Simulation summary

r²SCAN run on ordered AlSb0.125As0.875 in F-43m, Mn substitutional on Al (Mn(Al)), ordered-alloy host, Wyckoff position 16e, coordinated by 3 As and 1 Sb (mean bond length 2.49 Å) finished: shortest Mn–As bond length, q = 0 = 2.46 Å, displacement of Mn from the lattice site in charge state 0 = 0.16 Å, shortest Mn–As bond length, q = -1 = 2.49 Å, displacement of Mn from the lattice site in charge state -1 = 0.16 Å